Calculated properties

[optB86b-vdW on r²SCAN geometries] ZrC (Fm-3m, #225), Ir solute, rich limits from the elemental reference phases or the onset of spontaneous vacancy formation, neglecting secondary compound phases (remark: the same calculation in r2SCAN missed its lab check): equilibrium activation energy of diffusion by C vacancies, from its most stable site (Zr-rich) = 2.43 eV, equilibrium activation energy of diffusion by C vacancies, from its most stable site (C-rich) = 5.99 eV